r²SCAN run on monoclinic LaMoB₃ (space group P2₁/m, No. 11) finished: resistivity times mean free path along worst axis = 31.2 ×10⁻¹⁶ Ω m²
r²SCAN run on hexagonal Fe₃GaAs (space group P6̄m2, No. 187) finished: net magnetic moment = 1.48 μB per atom
r²SCAN run on rock-salt TbP finished: states at the Fermi level per eV per atom of its element (Tb 5d) = 0.076, states at the Fermi level per eV per atom of its element (P 3p) = 0.084
r²SCAN run on tetragonal V₂FeIr₉ (space group P4/mmm, No. 123) finished: nearest neighbours (V–Ir) = 2.64 Å, nearest neighbours (Ir–Ir) = 2.68 Å, nearest neighbours (Fe–Ir) = 2.69 Å
r²SCAN run on YAuSi3 (space group P2/m) finished: field gradient Vzz (Y) = 1.59 ×10²¹ V/m², field gradient's asymmetry (Y) = 0.14
r2SCAN+U run on trigonal Tl₂MoF₆ (space group P3̄m1, No. 164) finished: mean electron effective mass = 10.00 electron masses
r²SCAN run on hexagonal Zr₃Ni₂IrZn₃ (space group P6̄2m, No. 189) finished: interband ε2 (3 eV) = 16, interband ε2 (5 eV) = 7.1
r²SCAN run on hexagonal La₂CuAl₃ (space group P6₃/mmc, No. 194) finished: unscreened plasma energy of free electrons = 3.34 eV, least unscreened plasma energy over polarisations = 2.91 eV, lowest plasmon = 12.74 eV, plasmonic quality −ε1/ε2 at 633 nm = 0.09, sunlight absorbed by an opaque piece = 37 %, daylight through a 10 nm film = 15 %